First-principles data

formula & symmetry & case & method & remark & result \\
\hline
CuLi$_2$NaO$_2$ & No. 107 & - & HSE06 & - & calculated E$_g$^dir 4.520 eV \\
SSeW & No. 187 & (0001) plane strained biaxially by -2% & LDA+SOC & - & m$_e$* 0.43 mₑ \\
CuPt-ordered AsIn$_2$Sb & - & - & PET-OMat-S (machine-learned potential) & without LO-TO splitting & highest-frequency Γ mode without LO–TO splitting 191 cm-1 \\
OSn$_6$ & No. 163 & - & MACE-MPA-0 (machine-learned potential) & - & minimum optical phonon frequency ω$_{min}$ at the Γ point (imaginary modes negative) -189.2 cm-1 \\
Ge$_2$SiTa & No. 115 & - & PBEsol & without LO-TO splitting & highest-frequency Γ mode without LO–TO splitting 325 cm-1 \\
CrLi$_2$O$_3$ & No. 12 & - & AM05 & not the ground state & total magnetic moment per atom 0.00 μB/atom \\
B4N3P & Cm & +3.6% shear strain between [010] and [100] & r2SCAN & - & hole eff. mass (directional harmonic avg.) 0.343 mₑ; total energy per atom referenced to zero strain 7.076 meV atom⁻¹; τ 8.560 GPa \\
ScTaO4 & Cmmm & -3.6% biaxial strain in the (001) plane & PBE & - & calculated band gap 2.63 eV \\